Computed values

Within r2SCAN+rVV10, the (100) PbAsF9 surface (#15) is found to have a CBM depth below vacuum (semi-local functional) of 9.24 eV and an ionisation potential from a semi-local functional of 11.04 eV.

Within r2SCAN+rVV10, the (10-2) In2O5P surface (#2) is found to have a CBM depth below vacuum (semi-local functional) of 3.87 eV and an ionisation potential from a semi-local functional of 6.68 eV.

Within r2SCAN+rVV10, the (101) Cd3SiO5 surface (#129) is found to have a CBM depth below vacuum (semi-local functional) of 4.79 eV and an ionisation potential from a semi-local functional of 6.33 eV.

Within r2SCAN+rVV10, the (0001) surface of Li2PtCl6 (P-31m) is found to have a CBM depth below vacuum (semi-local functional) of 5.46 eV and an ionisation potential from a semi-local functional of 7.82 eV.

Within r2SCAN+rVV10, the (11-20) AuKF6 surface (#166) is found to have a CBM depth below vacuum (semi-local functional) of 6.83 eV and an ionisation potential from a semi-local functional of 9.50 eV.

Within r2SCAN+rVV10, the (110) surface of Ga2TeS2 (I41md) is found to have a CBM depth below vacuum (semi-local functional) of 3.38 eV and an ionisation potential from a semi-local functional of 5.77 eV.

Within r2SCAN+rVV10, the (110) AlTlSe2 surface (#140) is found to have a CBM depth below vacuum (semi-local functional) of 3.78 eV and an ionisation potential from a semi-local functional of 4.48 eV.

Within r2SCAN+rVV10, the (0001) In2MgSe4 surface (#166) is found to have a CBM depth below vacuum (semi-local functional) of 4.68 eV and an ionisation potential from a semi-local functional of 5.64 eV.

the (-131) TiMg4Pb3O12 surface (#1) was studied in r2SCAN+rVV10, where its CBM depth below vacuum (semi-local functional) equals 5.65 eV and its ionisation potential from a semi-local functional equals 7.50 eV.